[r²SCAN+rVV10 and r²SCAN] Ag2GeTeS2 (Imm2, No. 44): mean optical dielectric constant = 9.27